Simulation summary

* henmilite Ca2CuB2O12H12 (P-1, #2): r2SCAN CBM effective mass 8.50 m0
* Ca3In2P4 (C2/c): r2SCAN zz component of the In electric-field-gradient tensor in its principal axis system 1.57 ×10²¹ V/m², electric field gradient asymmetry η at the indium nucleus 0.30, absolute value of the nuclear quadrupole coupling constant of indium 29.3 MHz, highest ν_NQR(In) 4.84 MHz